First-principles data

thermally activated (plasma-free) ALD of IrAl on IrAl(110) exposing both Al and Ir, exposures in the order Ir(CH2CHCH2)(CO)3, Al(CH3)3, H2, doses: 10 Pa for 2 s then 100 Pa for 10 s then 100 Pa for 10 s, with 5 s purges by a mean-field microkinetic model on r2SCAN+rVV10//rev-vdW-DF2 (worse than guessing on published processes) (remark: this model missed its lab check; growth from the precursor alone may be false; the model has no sink for the precursor's carbon, so any that stays limits growth; self-limited growth, off the film's composition) => net Al GPC at 200 °C 0.0059 atoms/nm², net Ir GPC at 200 °C 4.0 atoms/nm², net Al GPC at 400 °C 8.5 atoms/nm², net Ir GPC at 400 °C 15 atoms/nm²
thermal ALD of RhAl on Al/Rh-terminated RhAl(110) from [RhCl(PF3)2]2, then Al(C2H5)3, doses: 10 Pa for 2 s then 100 Pa for 10 s, with 5 s purges by a mean-field microkinetic model on optB88-vdW//rev-vdW-DF2 (worse than guessing on published processes) (remark: this model missed its lab check; growth from the precursor alone may be false; self-limited growth, with solid C favoured) => net Al GPC at 300 °C 14 atoms/nm², net Rh GPC at 300 °C 14 atoms/nm², net Al GPC at 400 °C 13 atoms/nm², net Rh GPC at 400 °C 13 atoms/nm²
thermal ALD cycle RuO4 → purge → AlCl3 → purge → H2 → purge for RuAl on the Al-terminated (100) surface of RuAl, doses: 10 Pa for 2 s then 100 Pa for 10 s then 100 Pa for 10 s, with 5 s purges by a mean-field microkinetic model on optB88-vdW//rev-vdW-DF2 (worse than guessing on published processes) (remark: this model missed its lab check; saturation is unsure, as dense layers rebuild the surface; no growth of RuAl, with solid Al2O3 favoured; that may be false, as this functional puts deposition too far uphill; not yet steady) => net Al GPC at 100 °C 0.00 atoms/nm², net Ru GPC at 100 °C 0.011 atoms/nm²